Calculated properties

solid Os(C7H10)(C6H6) (C7H10 has SMILES CC1=CCCC=C1), molecular crystal, space group P212121, 4 formula units per primitive cell, hypothetical packing copied from the Ru analogue | r2SCAN+rVV10//rev-vdW-DF2 (remark: the same calculation in rev-vdW-DF2 missed its lab check on differences between like compounds) | vibrationless sublimation energy Δ_subE at 0 K: 107.8 kJ mol⁻¹ | ΔH_sub(298 K) estimated as ΔE_static − 2RT: 102.9 kJ mol⁻¹
the reaction Ta((CH3)3CN)(NH2)* → Ta((CH3)3CN)(NH)* + H* on N-terminated ε-TaN(10-11) | harmonic transition-state theory on r2SCAN+rVV10//rev-vdW-DF2 (remark: the same calculation in rev-vdW-DF2 missed its lab check on barriers; the barrier may be too low, as DFT didn't follow the whole path) | log₁₀ of the forward rate constant kf (s⁻¹) at 200 °C: 1.1 | log₁₀ of the forward rate constant kf (s⁻¹) at 300 °C: 3.2 | log₁₀ of the forward rate constant kf (s⁻¹) at 400 °C: 4.7 | log10 kb (s⁻¹ per site, unit coverages) at 300 °C: -3.6
amorphous Si3N4 with 4.3 NH2 and 4.3 NH per nm², reaction C4H11N* → C4H8 + H2N* + H* at a full inhibitor layer of butylamine (bound by BuNH2 → C4H11N*; 1.7 per nm²), 1.16 nm² cell | optB88-vdW//r2SCAN+rVV10 (remark: r2SCAN+rVV10 missed its lab check on layers' densities and losses; its edge-sharing tetrahedra may be unusually reactive; one patch of a glass that a learned potential made; other bonds change too; the initial surface has a lower form; the slab has a lower form) | activation energy barrier: 1.20 eV | reaction energy before product desorption: -0.62 eV | energy of reaction to the separated products: -0.02 eV
antiparallel bilayer of GaSe-type AlTe on InSe sliding from AbbA BaaB to AbbA CbbC stacking, stacking order: bottom → top, anions: uppercase, in-plane lattices: strained to match | rev-vdW-DF2 (remark: not checked against measurements) | lattice const.: 4.062 Å | change in the electrostatic potential discontinuity, top-side minus bottom-side vacuum: 21.5 mV | 2D ferroelectric polarization (half the magnitude of the out-of-plane dipole change per area on switching): 0.095 pC/m
ethylenediamine-assisted hydrolysis of the Si–O bond in Si(OH)F2-OSiH3 (SiO2 cluster model) in aqueous solution, 3 additional explicit H₂O, etchant at 1 mol L⁻¹, associative reaction path | B3LYP-D4/C-PCM (remark: this method missed its lab check) | ΔG at 25 °C from the lower to the upper of the two points defining the ωB97M-V barrier: 36.7 kJ mol⁻¹
C54 TiSi2 with Al substituted on Si sites at the (011) twin boundary, on the Si site 1.1 Å from the boundary plane, 1 solute atom per 1.13 nm², a < b < c setting | r²SCAN (remark: not checked against measurements) | segregation energy E_seg (zero: solute substituting in bulk TiSi2, negative: bound): 0.04 eV
displacement of H2O from neutral [MnF2(H2O)4] by F⁻ in water to give the [MnF3(H2O)3]⁻ anion | r2SCAN-D4/SMD//B3LYP-D4 with 12 explicit outer waters (remark: the same calculation in ωB97M-V/SMD missed its lab check; the method's mean absolute error on like measurements is 1.9 log units) | log₁₀ K_bind (25 °C): -3.4
zinc-blende GeSi (F-43m), Zr on Si's site, ordered model, neutral, Zr relaxed off the site | r²SCAN | Zr–Ge distance for the 3 nearest Ge atoms among the neighbors of Zr and of its initial site: 2.56 Å | Zr–Ge bond-stretching force constant k (3 closest Ge among the neighbours of Zr and of its original site): 9.8 eV/Å² | Zr–Ge distance (4th nearest Ge among the neighbors of Zr and of its original site): 2.89 Å | k_stretch(Zr–Ge) for the 4th closest Ge to Zr among those adjacent to it or to its initial site: 3.1 eV/Å²
the gas-phase silylation RuF5 + Si2H6 → Ru(SiH3)F4 + SiH3F | PBE0-D3(BJ)//ωB97X-D3(BJ) (remark: not checked against measurements; spin-contaminated; a species has a lower, rearranged form; a species is a high-lying doublet, not what would really form) | ΔH of reaction at 298 K: -220.4 kJ mol⁻¹
C diffusion into the Ir(100) surface, carbon at 1.7 atoms per nm², moving from its lowest energy minimum at depths up to 2.15 Å to its lowest at depths of 2.15 to 4.3 Å | RPBE + harmonic transition-state theory on rescaled rev-vdW-DF2 geometries and vibrations (remark: the real surface reconstructs, unlike this one) | common logarithm of the first-order rate constant (s⁻¹) at 200 °C: -5.8 | common logarithm of the first-order rate constant (s⁻¹) at 300 °C: -2.5 | common logarithm of the first-order rate constant (s⁻¹) at 400 °C: -0.3
bare Mo(110), Cl atom (bonded to Si, and to Mo of the surface; one of 3 alike) of intact adsorbed SiHCl3, coverage 0.89 per nm² | r2SCAN ΔSCF on r2SCAN+rVV10 geometries (remark: its lab check passed, but had no case like this; at best metastable, as a reacted form is lower) | Cl 2p3/2 core-level binding energy relative to EF (calibrated against one experimental peak): 200.97 eV
bare GaAs(110), band of the Ga-Cl stretch of Cl bonded to Ga (one mode per cell) at the reacting site after the step HfCl4 → HfCl3* + Cl*, slab model with a cell area of 1.4 nm² | GGA-PBEsol (remark: the product may have lower forms) | harmonic wavenumber: 354 cm⁻¹